ZnMn3O4 (P-43m) by r²SCAN+U => volume 12.9 Å3/atom
Na2PtHgBi2 (I-42d), no spin by r2SCAN => volume 26.4 Å3/atom
Fe2MnSb (Cmcm) by r2SCAN => volume 14.8 Å3/atom
Ag3Mg8Al3S14 (P21, monoclinic) by HSEsol => volume 21.9 Å3/atom
Li5TaO5 (I-4, tetragonal) by r²SCANh => volume 8.9 Å3/atom
ThIr2As2 (P4/nmm, tetragonal) by r2SCAN => volume 18.5 Å3/atom
Li3EuCu5 (R-3m, rhombohedral) by r2SCAN => volume 15.6 Å3/atom
Li2HgO2 (Fddd, orthorhombic) by HSE06 => volume 11.6 Å3/atom
Na2Pd2Sn (R-3m, rhombohedral) by r2SCAN => volume 20.4 Å3/atom
Ti4NH3 (Pm-3m, cubic) by PBE => volume 9.3 Å3/atom
Fe4O5F (P1, triclinic) by r²SCAN+U => volume 10.5 Å3/atom
CrV5O10 (P-1, triclinic) by r²SCAN+U => volume 10.2 Å3/atom